Computed values

## trigonal PtTe$_2$ (P$\bar{3}$m1, no. 164), scheme: MBD-FI, parts: layers
HSE06+MBD-FI (on r2SCAN+rVV10's structures) results
exfoliation energy E$_{exf}$ from HSE06 with the MBD-FI dispersion correction: 28.01 meV/Å²